First-principles data

According to DFT-PBEsol, the Ag vacancy at the 1/2⟨110⟩ edge dislocation in Ag (space group Fm3̄m, No. 225) (Burgers vector 1/2⟨110⟩, line along ⟨112⟩, glide plane (111), one defect per 9.9 Å of line) has a distance from the dislocation core center to the most stable site of 6.4 Å and a Voronoi excess volume of its most favourable core site before segregation of -2.0 %.

According to RPBE, the Co vacancy at the basal ⟨a⟩ edge dislocation in Co (space group P63/mmc) (Burgers vector 1/3⟨11-20⟩, line along ⟨1-100⟩, glide plane (0001), one defect per 8.7 Å of line) has a distance from the dislocation core center to the most stable site of 3.8 Å.

At the DFT-PBEsol level, the Ta vacancy at the 1/2⟨111⟩ screw dislocation in Ta (space group Im3̄m, No. 229) (Burgers vector 1/2⟨111⟩, line along ⟨111⟩, one defect per 8.5 Å of line) shows a distance from the dislocation core center to the most stable site of 2.9 Å and a Voronoi excess volume of its most favourable core site before segregation of 0.6 %.

At the DFT-PBEsol level, the Ir vacancy at the 1/2⟨110⟩ edge dislocation in Ir (space group Fm-3m) (Burgers vector 1/2⟨110⟩, line along ⟨112⟩, glide plane (111), one defect per 9.4 Å of line) shows a distance from the dislocation core center to the most stable site of 2.9 Å and a Voronoi excess volume of its most favourable core site before segregation of -1.8 %.

At the DFT-r2SCAN level, the Ga vacancy at the threading edge (a-type) dislocation in GaN (space group P6₃mc, No. 186) (Burgers vector 1/3⟨11-20⟩, line along [0001], glide plane (1-100), core structure: 5/7 ring, one defect per 10.4 Å of line) shows a distance of the lowest-energy site from the dislocation core centre, charge state +1 of 1.2 Å.

At the DFT-r2SCAN level, the Si vacancy at the perfect 60° dislocation in Si (space group Fd3̄m, No. 227) (Burgers vector 1/2⟨110⟩, line along ⟨110⟩, glide plane (111), core structure: glide set, with a 5/7 ring and its core atoms paired along the line, one defect per 15.4 Å of line) shows a distance of the lowest-energy site from the dislocation core centre, charge state 0 of 2.8 Å and a ΔV/V (Voronoi) of its most favorable site in the clean core (q = 0) of -0.3 %.

At the DFT-PBEsol level, the Mo vacancy at the 1/2⟨111⟩ screw dislocation in Mo (space group Im3̄m, No. 229) (Burgers vector 1/2⟨111⟩, line along ⟨111⟩, one defect per 8.1 Å of line) shows a distance from the dislocation core center to the most stable site of 1.6 Å and a Voronoi excess volume of its most favourable core site before segregation of 3.3 %.